Ti4SbN2S (P-6m2, hexagonal), (11-20)-oriented surface, 7.9 Å film
functional: HSE06
remark: doubtful: it includes the strain energy of another functional's geometry
E_surf: 1.55 J/m^2

EuRh2Ge2 (europium rhodium germanide) (I4/mmm, tetragonal), (100)-oriented surface, 6.2 Å film
functional: PBEsol
E_surf: 1.63 J/m^2

PtPdNi2 (R-3m), (11-20) surface, 5.3 Å film
functional: SevenNet-0 (machine-learned potential)
E_surf: 1.90 J/m^2

InGaAlP3 (indium gallium aluminum phosphide) (Cc, monoclinic), (010)-oriented surface, 5.9 Å film
functional: PET-OMat-S+D3(BJ) (machine-learned potential)
E_surf: 1.06 J/m^2

Mg2Zn3S4Se (Cm), (010) surface, 3.9 Å film
functional: HISS+SOC
remark: doubtful: it includes the strain energy of another functional's geometry
E_surf: 0.44 J/m^2

RbHgF2Br (P21/m, monoclinic), (110)-oriented surface, 15.6 Å film
functional: PET-MAD-S 1.6 (machine-learned potential)
E_surf: 0.15 J/m^2

Ti3SnC (titanium tin carbide) (P4/mbm, tetragonal), (100)-oriented surface, 5.9 Å film
functional: HSE06
remark: doubtful: it includes the strain energy of another functional's geometry
E_surf: 2.18 J/m^2

NbGe (niobium germanide) (P213, cubic), (001)-oriented surface, 12.7 Å film
functional: r2SCAN+SOC
E_surf: 1.78 J/m^2

Ti2Ni3Si4 (titanium nickel silicide) (Cmce, orthorhombic), (110)-oriented surface, 7.0 Å film
functional: PET-OMat-S (machine-learned potential)
E_surf: 1.80 J/m^2

Cs3Rb2CuSb2 (cesium rubidium copper antimonide) (R-3m, rhombohedral), (10-10)-oriented surface, 9.0 Å film
functional: r2SCAN+D3(BJ)-ATM+SOC
remark: doubtful: the cells may differ in a second way, such as a distortion that only some of them made, so their differences needn't come from the stated change
E_surf: 0.39 J/m^2

intermetallic Y3RhIn2Al3 (P-62m, hexagonal), (10-10)-oriented surface, 6.2 Å film
functional: r2SCAN+SOC
E_surf: 1.24 J/m^2

ScRhGe (scandium rhodium germanide) (Pnma, orthorhombic), (010)-oriented surface, 8.2 Å film
functional: HSE06
remark: doubtful: it includes the strain energy of another functional's geometry
E_surf: 1.93 J/m^2